{"formula": "cubic AlV2O4", "case": "(103)-oriented surface", "xc": "r2SCAN", "surface energy [J/m2]": 1.9}
{"formula": "ferroelectric LiTaO3", "case": "(01-15)-oriented surface", "xc": "r2SCAN", "surface energy [J/m2]": 1.4}
{"formula": "TlBa2Cr2F11", "sg": "I4/mmm", "case": "(101) surface", "xc": "r²SCAN+U", "remark": "may be polar", "surface energy [J/m2]": 0.5}
{"formula": "Ag2CdSiO4", "sg": "I-4", "case": "(301) surface", "xc": "r2SCAN", "surface energy [J/m2]": 0.7}
{"formula": "BaNi2Zn9", "sg": "I4_1/amd", "case": "(210)-oriented surface, non-spin-polarized", "xc": "r2SCAN", "surface energy [J/m2]": 1.0}
{"formula": "MnGeO3", "sg": "Pnma", "case": "(010) surface", "xc": "r2SCAN", "surface energy [J/m2]": 1.2}
{"formula": "Zr2PbC", "sg": "P63/mmc", "case": "(10-12) surface", "xc": "r2SCAN", "surface energy [J/m2]": 1.7}
{"formula": "Cd3SiO5", "sg": "P4/nmm", "case": "(100)-oriented surface", "xc": "r2SCAN", "surface energy [J/m2]": 1.1}